Within rev-vdW-DF2, NbSi3C2Ge2 in P3m1 is found to have an E_form of 0.14 eV atom⁻¹. LiSbSe2 in R-3m was studied in GGA-PBEsol, where its E_form equals -0.64 eV atom⁻¹.